crystal; space group; system; method; remark; result
In-Ga-O in the amorphous phase (In:Ga at. ratio 1:1); -; "O atom (bonded to 2 In and 1 Ga; 3.34 Å from the defect) at interstitial H (charge +1; as a hydroxyl; nearest metals In at 2.7 Å, In at 2.7 Å, In at 2.8 Å, Ga at 3.0 Å and Ga at 3.4 Å)"; r²SCAN; "not checked against measurements; a learned potential made the glass; without the cell's charged background, about 0.2 eV higher per unit of positive charge; with the core hole its sign may differ"; "O 1s binding energy shift in the initial-state approximation, relative to the O mean in the pristine film -0.04 eV; ΔEB(O 1s, initial state) with respect to the same site in the defect-free cell 0.12 eV"
hydroxylated wurtzite ZnO(0001), with 5.6 bridging OH per nm²; -; C atom (bonded to 2 H, C and Zn) of intact adsorbed ZnEt2, coverage 0.92 per nm²; r²SCAN on r²SCAN+rVV10 geometries; "the slab has an unscreened polarization field; at best metastable, as a reacted form is lower; a bond of the surface opens"; "C Bader charge (ground state) -0.38 e; Bader charge of C with the core hole (hole charge included) -1.16 e; increase in the adsorbate's Bader electron population with the core hole (an overestimate of the charge transfer) 0.24"
In-Ga-O in the amorphous phase (In:Ga at. ratio 1:5); -; "O atom (neighbours Ga at 1.85 Å (which has 4 O), Ga at 1.85 Å (4 O), Ga at 1.97 Å (5 O); 2.5 Å from the defect) at an O vacancy (charge 0; the missing O was bonded to 3 Ga; nearest metals Ga at 1.5 Å, Ga at 2.0 Å, Ga at 2.1 Å, In at 3.5 Å and Ga at 3.7 Å), 1 eV broadening, energy scale calibrated to ZnO's measured peak"; r²SCAN with a full core hole; "such values missed their lab check; a learned potential made the glass"; "photon energy at which the O K-edge absorption cross section first reaches 0.25 Mb 532.44 eV; spectral centroid Ec of the oxygen K-edge absorption in the range 528 to 548 eV 539.03 eV; E_peak (O K-edge XAS, peak 1 of 4) 533.7 eV; E_peak (O K-edge XAS, 2nd of 4 peaks) 536.7 eV; energy of the 3rd of 4 peaks in the O K-edge XAS spectrum 539.5 eV; energy of the 4th of 4 peaks in the oxygen K-edge X-ray absorption spectrum 541.2 eV"
Ga on Ni's site in amorphous Ni55W45; -; mean over sites; RPBE on r²SCAN geometries; "not checked against measurements; a learned potential made the glass; some hops end in hardly any well; only 2 sites gave a value; sites were chosen for an easy hop of the host's atom"; migration barrier into a neighboring Ni vacancy 0.80 eV
the reaction N2* → 2 N* on Mo(321) precovered with 12.6 NH per nm²; -; 1.11 nm² cell; RPBE//rev-vdW-DF2; not checked against measurements; ΔrE for separately adsorbed species -1.75 eV
zirconium nitride (ZrN); Fm-3m; in uniaxial strain normal to (111), lateral lattice held; r²SCAN; past the first instability in r2SCAN; "deformation energy ΔE at 18% strain in tension 421.8 meV atom⁻¹; deformation energy ΔE at 21% strain in tension 554.4 meV atom⁻¹; deformation energy ΔE at 24% strain in tension 699.6 meV atom⁻¹; deformation energy ΔE at 27% strain in tension 856.0 meV atom⁻¹; deformation energy ΔE at 30% strain in tension 1022.2 meV atom⁻¹; deformation energy ΔE at 33% strain in tension 1196.7 meV atom⁻¹"
SiF* on Rh(100); -; 1.16 nm² cell; RPBE//rev-vdW-DF2; lies above a mixture of thinner and denser layers in rev-vdW-DF2; integral formation energy per adsorbate at 2.6 nm⁻² coverage, vs. HF(g), SiH4(g) and H2(g) -3.30 eV
α-cristobalite SiO2(101) with 4.9 single silanols per nm²; -; "etch step (*O)2(*S)SiF + HF(g) + NH3(g) → (*O)(*S)SiF2 + *OH + NH3(g) (HF breaking the Si-O back bond, with NH3 as the proton's relay; S in place of one of the site's O neighbours), 1.63 nm² cell"; r²SCAN+rVV10; a proton is already shared or passed in the adsorbed state; zero-point correction to the co-adsorption energy of both molecules before reaction 0.22 eV